With hybrid DFT (HSE06), we obtain for the (100) surface plane of RuRh3 [I4/mmm] (3.8 Å thick film) a near-Fermi-level density of states (DOS, window half-width ≈ 0.2 eV) of 0.768 states/eV per atom.